Calculated properties

| formula | system | functional | remark | result |
|---|---|---|---|---|
| lanthanum and tungsten co-doped ZrO2, monoclinic P21/c polymorph, 6.25% and 3.12% of cation sites respectively | fully relaxed, single Zr29La2WO64 SQS | LDA | - | mean static dielectric constant at fixed strain 20.8; smallest principal value of εr^S (static) 16.7; intermediate principal static dielectric constant (strain-clamped) 21.8; largest principal low-frequency dielectric constant, clamped (fixed strain) 23.8 |
| LaAlO3 perovskite | (111)-oriented film under +2% biaxial strain, space group R-3c, pseudocubic axes with a ≤ b ≤ c, single domain, 0 K, constant strain | LDA | not checked against measurements | directionally averaged static relative permittivity εr 26.9; out-of-plane static dielectric constant 27.8; εa(0) 26.9; b-axis static dielectric constant 26.9; static k value in the c direction 26.9 |
| tetragonal (P42/nmc) phase of HfO2 doped with Sc on 12.5% of cation sites, with 3.12% of the O sites vacant for charge compensation | epitaxially strained to the (111) plane of the polar phase at -2% biaxial strain, in its own lowest-energy orientation, single Hf28Sc4O62 SQS | r²SCAN | the same calculation in r2SCAN+rVV10 missed its lab check; the tetragonal cell is distorted, and is tetragonal only on average | mean static dielectric constant at fixed strain 26.7; static permittivity normal to the film at fixed strain, with its fourfold axis at about 55° to the film's normal 28.4; smallest principal value of εr^S (static) 19.7; intermediate principal static dielectric constant (strain-clamped) 29.3; largest principal low-frequency dielectric constant, clamped (fixed strain) 31.1 |
| tetragonal (P42/nmc) ZrO2 with Ba on 3.12% of the cation sites and compensating vacancies on 1.56% of the O sites | stress-free, one quasi-random Zr31BaO63 cell | r²SCAN | the same calculation in r2SCAN+rVV10 missed its lab check; the cell is held, and may deform if free; linear only in small fields; functionals disagree widely | mean static dielectric constant at fixed strain 71.4; smallest principal value of εr^S (static) 21.4; intermediate principal static dielectric constant (strain-clamped) 78.0; largest principal low-frequency dielectric constant, clamped (fixed strain) 114.6 |
| gallium and tantalum co-doped Hf0.5Zr0.5O2, monoclinic P21/c polymorph, 6.25% and 6.25% of cation sites respectively | fully relaxed, single Hf14Zr14Ga2Ta2O64 SQS | r2SCAN+rVV10 | - | mean static dielectric constant at fixed strain 19.2; smallest principal value of εr^S (static) 15.8; intermediate principal static dielectric constant (strain-clamped) 20.1; largest principal low-frequency dielectric constant, clamped (fixed strain) 21.6 |
| polar orthorhombic (Pca21) HfO2 with Ca on 6.25% of the cation sites and compensating vacancies on 3.12% of the O sites | (111) film at -2% biaxial strain, one quasi-random Hf30Ca2O62 cell | LDA | not checked against measurements | mean static dielectric constant at fixed strain 20.2; out-of-plane static dielectric constant at fixed strain 21.8; tr(ε∞)/3 5.04; static dielectric tensor component ε11 at fixed strain, with 1 along the long axis a 18.0; static dielectric constant along b at fixed strain 20.7; εcc(0) at fixed strain, c being the polar axis 21.9 |
| tetragonal (P42/nmc) HfO2 with Gd on 12.5% of the cation sites, Ti on 6.25% of the cation sites and compensating vacancies on 3.12% of the O sites | stress-free, one quasi-random Hf26Gd4Ti2O62 cell | HSE06 | the same calculation in r2SCAN+rVV10 missed its lab check; the tetragonal cell is distorted, and is tetragonal only on average; nearer to cubic than to tetragonal | mean static dielectric constant at fixed strain 23.2; smallest principal value of εr^S (static) 20.0; intermediate principal static dielectric constant (strain-clamped) 24.6; largest principal low-frequency dielectric constant, clamped (fixed strain) 25.1 |
| Sn:ZrO2, tetragonal P42/nmc, 6.25% cation-site substitution with 3.12% O-site vacancies that are not charge-compensated | fully relaxed, single Zr30Sn2O62 SQS | HSE06 | the same calculation in r2SCAN+rVV10 missed its lab check | mean static dielectric constant at fixed strain 41.8; smallest principal value of εr^S (static) 19.6; intermediate principal static dielectric constant (strain-clamped) 52.2; largest principal low-frequency dielectric constant, clamped (fixed strain) 53.6 |
| polar orthorhombic (Pca21) HfO2 with Gd on 12.5% of the cation sites and compensating vacancies on 3.12% of the O sites | (111) film at +2% biaxial strain, one quasi-random Hf28Gd4O62 cell | r²SCAN | not checked against measurements; the polar phase is strongly distorted | mean static dielectric constant at fixed strain 27.8; out-of-plane static dielectric constant at fixed strain 27.3; tr(ε∞)/3 4.55; static dielectric tensor component ε11 at fixed strain, with 1 along the long axis a 21.2; static dielectric constant along b at fixed strain 26.8; εcc(0) at fixed strain, c being the polar axis 35.5 |
| t-phase ZrO2 (space group P42/nmc) with 12.5 cation% Sc and 12.5 cation% Ta | fully relaxed, single Zr24Sc4Ta4O64 SQS | r2SCAN+rVV10 | this method missed its lab check | mean static dielectric constant at fixed strain 50.4; smallest principal value of εr^S (static) 20.3; intermediate principal static dielectric constant (strain-clamped) 55.9; largest principal low-frequency dielectric constant, clamped (fixed strain) 75.1 |
| tetragonal P42/nmc phase of ZrO2 with 1.56% of the O sublattice left vacant without charge compensation | epitaxially constrained to the polar phase's 0% biaxially strained (111) plane, in its own most stable orientation, Zr32O63 cell | r²SCAN | the same calculation in r2SCAN+rVV10 missed its lab check | mean static dielectric constant at fixed strain 55.9; static permittivity normal to the film at fixed strain, with its fourfold axis at about 55° to the film's normal 57.4; smallest principal value of εr^S (static) 18.1; intermediate principal static dielectric constant (strain-clamped) 71.5; largest principal low-frequency dielectric constant, clamped (fixed strain) 78.1 |
| La–Y co-doped polar o-phase ZrO2 (Pca2_1) with La on 3.12% and Y on 3.12% of cation sites, compensated by vacancies on 1.56% of O sites | fully relaxed, single Zr30LaYO63 SQS | PBEsol | - | mean static dielectric constant at fixed strain 26.8; static dielectric tensor component ε11 at fixed strain, with 1 along the long axis a 23.1; static dielectric constant along b at fixed strain 28.3; εcc(0) at fixed strain, c being the polar axis 29.0 |